DFT results

Compound & Space group & System & Theory & Result & expt. \\
\hline
tetragonal La$_{2}$O$_{5}$Re & No. 87 & gap: HSE06, wavelength: 589, thickness: 500 & an independent-particle absorption spectrum (r2SCAN, shifted to HSE06's gap) & calculated energy of the absorption threshold above the fundamental gap 0.06 eV; refractive index n (λ = 589 nm) 2.40; birefringence value (Δn) at λ = 589 nm 0.190 & - \\
orthorhombic Cs$_{2}$Mg$_{3}$Te$_{4}$ & No. 72 & - & an independent-particle absorption spectrum (r2SCAN+rVV10, shifted to HSE06's gap) & calculated energy of the absorption threshold above the fundamental gap 0.40 eV; birefringence value (Δn) at λ = 589 nm 0.004; refractive index n (λ = 589 nm) 2.30 & - \\
monoclinic Ba$_{2}$Bi$_{2}$O$_{2}$Te$_{3}$ & No. 12 & gap: HSE06, wavelength: 1550, thickness: 500 & an independent-particle absorption spectrum (r2SCAN, shifted to HSE06's gap) & calculated energy of the absorption threshold above the fundamental gap 0.18 eV; refractive index n (λ = 1550 nm) 3.37; birefringence value (Δn) at λ = 1550 nm 1.384 & - \\
Ba2Sn3O8 & P21/m & gap: HSE06, wavelength: 589, thickness: 500 & an independent-particle absorption spectrum (r2SCAN, shifted to HSE06's gap) & calculated energy of the absorption threshold above the fundamental gap 0.25 eV; refractive index n (λ = 589 nm) 1.83; birefringence value (Δn) at λ = 589 nm 0.064 & - \\
rhombohedral In$_{2}$Mg$_{3}$Se$_{6}$ & No. 146 & - & an independent-particle absorption spectrum (r2SCAN, shifted to HSE06's gap) & calculated energy of the absorption threshold above the fundamental gap 0.37 eV; birefringence value (Δn) at λ = 589 nm 0.019; refractive index n (λ = 589 nm) 2.51 & - \\
α-O$_{4}$SiZn$_{2}$ & - & gap: own, wavelength: 589, thickness: 500 & r2SCAN & calculated energy of the absorption threshold above the fundamental gap 0.35 eV; calculated Kane energy parameter of the lowest vertical band-to-band transition 0.00 eV; refractive index n (λ = 589 nm) 1.76; birefringence value (Δn) at λ = 589 nm 0.022 & refractive index 1.691 (willemite, at 589 nm), size of the birefringence 0.03 (willemite, at 589 nm) \\
rock salt SZn & No. 225 & gap: HSE06, wavelength: 633, thickness: 500 & an independent-particle absorption spectrum (r2SCAN, shifted to HSE06's gap) & calculated energy of the absorption threshold above the fundamental gap 2.72 eV; refractive index n (λ = 633 nm) 2.97; birefringence value (Δn) at λ = 633 nm 0.000 & SZn (cubic, F-43m): refractive index 2.36 (polycrystal, at 600 nm, CVD, hot isostatically pressed, multispectral grade); SZn (wurtzite, P63mc): size of the birefringence 0.004 (single crystal, at 1400 nm) \\
monoclinic GaO$_{3}$Sc & No. 12 & gap: HSE06, wavelength: 589, thickness: 500 & an independent-particle absorption spectrum (r2SCAN, shifted to HSE06's gap) & calculated energy of the absorption threshold above the fundamental gap 0.06 eV; refractive index n (λ = 589 nm) 1.92; birefringence value (Δn) at λ = 589 nm 0.069 & - \\
wolframite InNbO$_{4}$ & - & gap: HSE06, wavelength: 589, thickness: 500 & an independent-particle absorption spectrum (r2SCAN, shifted to HSE06's gap) & calculated energy of the absorption threshold above the fundamental gap 0.20 eV; refractive index n (λ = 589 nm) 2.18; birefringence value (Δn) at λ = 589 nm 0.092 & - \\
ScSbTe & Pnma & gap: HSE06, wavelength: 589, thickness: 500 & an independent-particle absorption spectrum (r2SCAN, shifted to HSE06's gap) & calculated energy of the absorption threshold above the fundamental gap 0.57 eV; refractive index n (λ = 589 nm) 4.91; birefringence value (Δn) at λ = 589 nm 0.453 & - \\
TaCuAg$_2$Te$_4$ & #111 & - & an independent-particle absorption spectrum (r2SCAN+rVV10, shifted to HSE06's gap) & calculated energy of the absorption threshold above the fundamental gap 0.62 eV; birefringence value (Δn) at λ = 589 nm 0.264; refractive index n (λ = 589 nm) 3.38 & - \\
stannite Cu2ZnSiTe4 & I-42m & - & an independent-particle absorption spectrum (r2SCAN+rVV10, shifted to HSE06's gap) & calculated energy of the absorption threshold above the fundamental gap 0.19 eV; birefringence value (Δn) at λ = 589 nm 0.510; refractive index n (λ = 589 nm) 3.53 & - \\
monoclinic K$_{2}$S$_{7}$Sb$_{4}$ & No. 15 & - & an independent-particle absorption spectrum (r2SCAN, shifted to HSE06's gap) & calculated energy of the absorption threshold above the fundamental gap 0.39 eV; birefringence value (Δn) at λ = 589 nm 0.482; refractive index n (λ = 589 nm) 3.06 & - \\